Simulation summary

compound & space group & method & energy of formation [eV per atom] \\
\hline
CeRhIn$_5$ & P4/mmm & r²SCAN & -0.57 \\
Ga₂TlNaCl₈ & R3̄ & r2SCAN+rVV10 & -1.55 \\
Rb2KNaO2 & Ibam & r²SCAN & -1.15 \\
SrNiIrP$_2$ & I-4m2 & r²SCAN & -0.86 \\
CaZn2GaAl & I-4m2 & r²SCAN & -0.36 \\
Y$_2$MgPd$_4$Ge$_3$ & P-4m2 & r²SCAN & -0.82 \\
C20H19N & P-1 & r2SCAN+rVV10 & -0.03 \\
K$_3$PbMn$_2$F$_9$ & P-3m1 & r2SCAN+U & -2.89 \\
ScAu$_2$Si & Cmcm & r²SCAN & -0.60 \\
1212-type TlSr$_2$YCu$_2$O$_7$ & - & r2SCAN+U & -2.17 \\
Ba$_2$Ca$_2$Mg$_{15}$ & R-3m & r²SCAN & -0.06 \\
C$_{21}$H$_{40}$N$_8$O$_{11}$ & P1 & r2SCAN+rVV10 & -0.46 \\